Simulation summary

HSE06 predicts that the (010) surface plane of Ta4W3 (space group Cm, #8) (8.0 Å film) has an average DOS within approximately ±0.2 eV of the Fermi level of 0.595 states/eV per atom.
AM05 predicts that a neutral Se antisite on the Pb site (Se_Pb) (site 4 of 4) in Pb7S4Se3 (space group C2/m, #12) (42-atom cell, from the pure elements) (remark: doubtful: it includes the strain energy of another functional's geometry) has a ΔEf of 2.22 eV.